First-principles data

| crystal | space group | case | method | remark | result |
|---|---|---|---|---|---|
| HfZrO4 | Pc, No. 7 | Al(Zr)-Si(Hf), modeled as an ordered alloy | r2SCAN meta-GGA | - | acceptor level (0/-) above Ev 0.43 eV |
| InSbS3 | Pnma, No. 62 | S(Sb) | DD-RSH-CAM | further charges may be stable | transition level (+/-) above Ev 1.04 eV; transition level (+/-) below Ec 1.20 eV |
| tetragonal zircon BiVO4 | I41/amd, No. 141 | Bi(i) | r2SCAN with HSE06 band edges | further charges may be stable | triple donor level (3+/2+) above Ev 3.10 eV; triple donor level (3+/2+) below Ec 0.65 eV |
| KZn2(BO3)Cl2 | R32, No. 155 | V(O) | r2SCAN with HSE06 band edges | further charges may be stable | transition level (2+/0) above Ev 2.22 eV; transition level (2+/0) below Ec 3.37 eV |